{"formula": "V_O+N near the a-Al2O3/ZnO(11-20) interface", "case": "0.5 Å into the ZnO from interface 1", "xc": "TASK", "remark": "one site in one model; shallow levels aren't counted; includes a wider rearrangement of the stack; a charge that is stable in HSE06 wasn't tried in r2SCAN", "lowest-energy charge state with the Fermi level at the ZnO valence band edge [e]": 3, "stable charge state at the CBM of ZnO [e]": -1}